MnBaKO4 (space group Pnma, #62) | r2SCAN+U | rms vibrational amplitude of K in the a direction at 298 K 0.138 Å | K rms displacement from equilibrium along b, ⟨u_b²⟩^(1/2), at 298 K 0.132 Å | root mean square atomic displacement (K, ∥ c, 298 K) 0.149 Å | rms vibrational amplitude of Ba in the a direction at 298 K 0.087 Å | Ba rms displacement from equilibrium along b, ⟨u_b²⟩^(1/2), at 298 K 0.118 Å | root mean square atomic displacement (Ba, ∥ c, 298 K) 0.093 Å
PtMgY2O6 (space group P2_1/c, #14), conduction-band electrons | r2SCAN + SOC | Seebeck coefficient S at T = 900 K and doping concentration 1e+18 cm⁻³ -808 uV/K | Seebeck coefficient S at T = 900 K and doping concentration 1e+19 cm⁻³ -609 uV/K | Seebeck coefficient S at T = 900 K and doping concentration 1e+20 cm⁻³ -411 uV/K | Seebeck coefficient S at T = 900 K and doping concentration 1e+21 cm⁻³ -214 uV/K